First-principles data

Ca2La4Hf2ON [I4/mmm]
functional: LDA
density of states within about 0.2 eV of the Fermi energy: 1.254 states/eV per atom

Mo₅W₃ [#115]
functional: HISS
calculated energy gap: 0.0 eV

AgAl₂Ta [#123]
functional: OFR2
V/N: 16 Å³ per atom

InNi₂Ta [#225]
functional: PET-OMAD-S (machine-learned potential)
remark: without LO-TO splitting
maximum zone-center phonon frequency (no LO-TO splitting): 200 cm-1

AlB₃W₈ [#89]
functional: LAK
remark: doubtful: it includes the strain energy of another functional's geometry
formation energy from the elements: -0.1 eV per atom

Al₃Pt₄W [#123]
functional: GGA-PBEsol
density of states within about 0.2 eV of the Fermi energy: 0.545 states/eV per atom
isotropic shear modulus μ (Hill approximation): 72.50 GPa
Young's modulus (Voigt–Reuss–Hill average): 196.9 GPa
second-order elastic constant C11: 343.1 GPa
second-order elastic constant C13: 208.3 GPa
second-order elastic constant C33: 290.2 GPa

YAg4Al [F-43m]
functional: SevenNet-l3i5 (machine-learned potential)
remark: without LO-TO splitting
maximum zone-center phonon frequency (no LO-TO splitting): 235 cm-1

Hg3Al3S3I2Br [P31m]
functional: optB88-vdW
formation energy from the elements: -0.9 eV per atom